First-principles data

formula & symmetry & functional & result \\
\hline
Fe7 O18 Ti5 & P1 & r2SCAN+U+rVV10 & largest longitudinal piezoelectric stress coefficient 0.68 C/m²; largest longitudinal piezoelectric strain coefficient 4.41 pC/N; largest piezoelectric shear coefficient 6.7 pC/N; hydrostatic piezoelectric coefficient 1.4 pC/N; largest transverse coefficient e31,f of a clamped film 0.46 C/m² \\
orthorhombic Sr$_2$Si & Pnma & HSEsol & net moment 0.00 μB/atom \\